{"compound": "tetragonal intermetallic V5CrRu4", "space_group": "P4/mmm", "method": "PBEsol", "bulk modulus B [GPa]": 271}
{"compound": "2H-SiGe", "method": "GFN1-xTB (tight binding)", "bulk modulus B [GPa]": 76}
{"compound": "cubic silver thallium titanium sulfide (Ag3TlTiS4)", "space_group": "P-43m", "method": "PBEsol", "bulk modulus B [GPa]": 44}
{"compound": "orthorhombic niobium iridium silicide (NbIrSi)", "space_group": "Pnma", "method": "r2SCAN", "bulk modulus B [GPa]": 262}
{"compound": "trigonal CsNaGeF6", "space_group": "P312", "method": "PET-MAD-S 1.6 (machine-learned potential)", "bulk modulus B [GPa]": 26}
{"compound": "orthorhombic intermetallic Fe5PtNi6", "space_group": "Cmmm", "method": "PET-OMat-S (machine-learned potential)", "bulk modulus B [GPa]": 163}
{"compound": "tetragonal Cd4SSe2Te", "space_group": "P-4m2", "method": "PBEsol", "bulk modulus B [GPa]": 51}
{"compound": "B1 LaS", "system": "on the lattice of ThS", "method": "MACE-MPA-0 (machine-learned potential)", "bulk modulus B [GPa]": 114, "experiment": "unstrained LaS (fcc, Fm-3m): bulk modulus 83 GPa"}
{"compound": "WIr3Ni4", "space_group": "I4/mmm", "method": "MACE-MPA-0 (machine-learned potential)", "bulk modulus B [GPa]": 275}
{"compound": "tetragonal RaAgSCl", "space_group": "P4/nmm", "method": "PET-MAD-S 1.6 (machine-learned potential)", "bulk modulus B [GPa]": 42}
{"compound": "Zr4PbC2Se", "space_group": "P-6m2", "method": "MACE-MPA-0 (machine-learned potential)", "bulk modulus B [GPa]": 128}
{"compound": "orthorhombic indium sulfide (In3S4)", "space_group": "Cmmm", "method": "LDA", "bulk modulus B [GPa]": 59}
{"compound": "cubic lutetium zirconium sulfide (Lu2Zr2S7)", "space_group": "Fd-3m", "method": "SevenNet-0 (machine-learned potential)", "bulk modulus B [GPa]": 83}
{"compound": "rhombohedral silver titanium tungsten oxide (Ag2TiWO6)", "space_group": "R3", "method": "CHGNet 0.3.0+D3(BJ) (machine-learned potential)", "bulk modulus B [GPa]": 87}
{"compound": "monoclinic CaSbO3", "space_group": "C2/m", "method": "r2SCAN", "bulk modulus B [GPa]": 146}
{"compound": "orthorhombic magnesium silver zinc telluride (MgAgZn2Te4)", "space_group": "Ama2", "system": "on the lattice of MgAgZn2Se4", "method": "PBEsol", "bulk modulus B [GPa]": 68}